Computed values

Formula & Case & Method & Remark & Result \\
\hline
amorphous SiOₓ with x = 1.5 (modelled as Si44O66) & reaction Si-Si + HF → Si-F + H-Si of one molecule with one Si-Si bond, at one 2.32 Å bond picked as typical, with the attacked Si bonded to 3 O and 1 Si, and the leaving Si to 2 O and 2 Si at angles of 97°, 109° and 130° to the bond, in the product & r2SCAN+rVV10 & the glass is a bond-switching model & distance from the attacked Si to the leaving Si 3.33 Å; distance from the attacked Si to the molecule's F 1.59 Å; distance from the molecule's F to the transferred H 2.15 Å; distance from the leaving Si to the transferred H 1.46 Å \\
Si$_{40}$C$_{44}$H$_{60}$ model of a-SiC:H at 42 at% H & reaction Si-Si + H2O → Si-OH + H-Si of one molecule with one Si-Si bond, at one 2.41 Å bond picked as typical, with the attacked Si bonded to 3 C and 1 Si, and the leaving Si to 3 C and 1 Si at angles of 100°, 104° and 118° to the bond, in the product & r2SCAN+rVV10 & the glass is a bond-switching model & distance from the attacked Si to the leaving Si 3.32 Å; distance from the attacked Si to the molecule's O 1.68 Å; distance from the molecule's O to the transferred H 3.66 Å; distance from the leaving Si to the transferred H 1.48 Å \\
SiN:H (Si-rich, amorphous, H content 13 at.%, model Si$_{52}$N$_{56}$H$_{16}$) & reaction Si-Si + H2O → Si-OH + H-Si of one molecule with one Si-Si bond, at one 2.26 Å bond picked for a low transition state, with the attacked Si bonded to 3 N and 1 Si, and the leaving Si to 3 N and 1 Si at angles of 96°, 109° and 122° to the bond, in the product & r2SCAN+rVV10 & the glass is a bond-switching model & distance from the attacked Si to the leaving Si 3.26 Å; distance from the attacked Si to the molecule's O 1.64 Å; distance from the molecule's O to the transferred H 3.50 Å; distance from the leaving Si to the transferred H 1.41 Å \\
hydrogenated amorphous silicon (a-Si:H) containing 10% hydrogen (H$_{12}$Si$_{108}$ supercell) & reaction Si-Si + HF → Si-F + H-Si of one molecule with one Si-Si bond, at one 2.37 Å bond picked as typical, with the attacked Si bonded to 4 Si, and the leaving Si to 4 Si at angles of 90°, 96° and 116° to the bond, with the molecule beside it, before it reacts & r2SCAN+rVV10 & a learned potential made the glass & distance from the attacked Si to the leaving Si 2.45 Å; distance from the attacked Si to the molecule's F 2.93 Å; distance from the molecule's F to the transferred H 0.99 Å; distance from the leaving Si to the transferred H 2.24 Å \\